According to r²SCAN molecular dynamics, the recoil ejection of F from the surface of initially bare cubic TaN(100), then modified (added F: 7.8 per nm²) (kick along the outward normal to the F atom, which has 1 F-Ta bond to the surface and is outermost, 0.77 nm² cell at 0 K) (remark: not checked against measurements; r2SCAN probably overstates the slab's magnetism) has an outward kinetic energy left to the F once it has escaped (estimated after a recoil of 6.18 eV) of 0.16 eV and an outward kinetic energy left to the F once it has escaped (estimated after a recoil of 8.732 eV) of 2.71 eV.